First-principles data

According to DFT (PBEsol), Mg-doped m-Hf<sub>0.5</sub>Zr<sub>0.5</sub>O<sub>2</sub> (P21/c), 3.12 cat% Mg, with 1.56% compensating O vacancies (polar-phase (001) in-plane lattice, ε<sub>∥</sub> = 0%, this phase in its lowest-energy epitaxial orientation, single quasirandom Zr<sub>16</sub>Hf<sub>15</sub>MgO<sub>63</sub> supercell) (remark: not checked against measurements) has a total energy relative to the ferroelectric orthorhombic (Pca2_1) film of -48.0 meV per formula unit.
According to DFT (r2SCAN), polar orthorhombic (Pca21) Hf<sub>0.5</sub>Zr<sub>0.5</sub>O<sub>2</sub> with Al on 6.25% of the cation sites and compensating vacancies on 1.56% of the O sites (polar-phase (111) in-plane lattice, ε<sub>∥</sub> = +2%, this phase in its lowest-energy epitaxial orientation, single quasirandom Hf<sub>15</sub>Zr<sub>15</sub>Al<sub>2</sub>O<sub>63</sub> supercell) (remark: not checked against measurements) has a total energy relative to the ferroelectric orthorhombic (Pca2_1) film of 0.0 meV per formula unit.
At the DFT (PBEsol) level, vacancy-compensated Ba-doped ZrO<sub>2</sub> in the antipolar Pbca structure, 3.12% Ba on cation sites, 1.56% V_O on O sites (polar-phase (001) in-plane lattice, ε<sub>∥</sub> = -1%, this phase in its lowest-energy epitaxial orientation, single quasirandom Zr<sub>31</sub>BaO<sub>63</sub> supercell) (remark: not checked against measurements) shows a total energy relative to the ferroelectric orthorhombic (Pca2_1) film of -16.2 meV per formula unit.
According to HSE06 on r²SCAN+rVV10 geometries, polar orthorhombic (Pca21) HfO<sub>2</sub> with Mg on 3.12% of the cation sites and compensating vacancies on 1.56% of the O sites (polar-phase (111) in-plane lattice, ε<sub>∥</sub> = -1%, this phase in its lowest-energy epitaxial orientation, single quasirandom Hf<sub>31</sub>MgO<sub>63</sub> supercell) (remark: not checked against measurements) has a total energy relative to the ferroelectric orthorhombic (Pca2_1) film of 0.0 meV per formula unit.
At the DFT (r2SCAN) level, polar orthorhombic (Pca21) Hf<sub>0.5</sub>Zr<sub>0.5</sub>O<sub>2</sub> with Ga on 6.25% of the cation sites and compensating vacancies on 1.56% of the O sites (polar-phase (111) in-plane lattice, ε<sub>∥</sub> = 0%, this phase in its lowest-energy epitaxial orientation, single quasirandom Hf<sub>15</sub>Zr<sub>15</sub>Ga<sub>2</sub>O<sub>63</sub> supercell) (remark: not checked against measurements) shows a total energy relative to the ferroelectric orthorhombic (Pca2_1) film of 0.0 meV per formula unit.
At the DFT (PBEsol) level, m-phase ZrO<sub>2</sub> with P21/c symmetry (on a (111) polar-phase template at 0% epitaxial strain, each phase in its own minimum-energy orientation) (remark: not checked against measurements; the monoclinic phase is strongly distorted) shows a total energy relative to the ferroelectric orthorhombic (Pca2_1) film of 36.7 meV per formula unit.
According to DFT-LDA, vacancy-compensated Gd-doped ZrO<sub>2</sub> in the antipolar Pbca structure, 6.25% Gd on cation sites, 1.56% V_O on O sites (polar-phase (111) in-plane lattice, ε<sub>∥</sub> = -1%, this phase in its lowest-energy epitaxial orientation, single quasirandom Zr<sub>30</sub>Gd<sub>2</sub>O<sub>63</sub> supercell) (remark: not checked against measurements) has a total energy relative to the ferroelectric orthorhombic (Pca2_1) film of -6.6 meV per formula unit.
According to r²SCAN+rVV10, vacancy-compensated Ca-doped Hf<sub>0.5</sub>Zr<sub>0.5</sub>O<sub>2</sub> in the antipolar Pbca structure, 3.12% Ca on cation sites, 1.56% V_O on O sites (polar-phase (111) in-plane lattice, ε<sub>∥</sub> = +2%, this phase in its lowest-energy epitaxial orientation, single quasirandom Zr<sub>16</sub>Hf<sub>15</sub>CaO<sub>63</sub> supercell) (remark: not checked against measurements) has a total energy relative to the ferroelectric orthorhombic (Pca2_1) film of -3.6 meV per formula unit.
According to DFT-LDA, the tetragonal polymorph of Hf<sub>0.5</sub>Zr<sub>0.5</sub>O<sub>2</sub> (P42/nmc) with cerium replacing 6.25% of the host cations (polar-phase (111) in-plane lattice, ε<sub>∥</sub> = +3%, this phase in its lowest-energy epitaxial orientation, single quasirandom Hf<sub>15</sub>Zr<sub>15</sub>Ce<sub>2</sub>O<sub>64</sub> supercell) (remark: the same calculation in r2SCAN+rVV10 missed its lab check; the tetragonal cell is distorted, and is tetragonal only on average) has a total energy relative to the ferroelectric orthorhombic (Pca2_1) film of -7.6 meV per formula unit.
According to DFT-LDA, vacancy-compensated Ca-doped ZrO<sub>2</sub> in the antipolar Pbca structure, 3.12% Ca on cation sites, 1.56% V_O on O sites (polar-phase (001) in-plane lattice, ε<sub>∥</sub> = 0%, this phase in its lowest-energy epitaxial orientation, single quasirandom Zr<sub>31</sub>CaO<sub>63</sub> supercell) (remark: not checked against measurements) has a total energy relative to the ferroelectric orthorhombic (Pca2_1) film of -9.9 meV per formula unit.
According to DFT (r2SCAN), tetragonal (P42/nmc) HfO2 (clamped to the polar phase's (011) plane at -1% biaxial strain, in its own lowest orientation) (remark: the same calculation in r2SCAN+rVV10 missed its lab check; the tetragonal cell is distorted, and is tetragonal only on average) has a total energy relative to the ferroelectric orthorhombic (Pca2_1) film of 61.7 meV per formula unit.
At the DFT (PBEsol) level, vacancy-compensated Gd-doped Hf<sub>0.5</sub>Zr<sub>0.5</sub>O<sub>2</sub> in the antipolar Pbca structure, 6.25% Gd on cation sites, 1.56% V_O on O sites (polar-phase (111) in-plane lattice, ε<sub>∥</sub> = -1%, this phase in its lowest-energy epitaxial orientation, single quasirandom Hf<sub>15</sub>Zr<sub>15</sub>Gd<sub>2</sub>O<sub>63</sub> supercell) (remark: not checked against measurements) shows a total energy relative to the ferroelectric orthorhombic (Pca2_1) film of -9.6 meV per formula unit.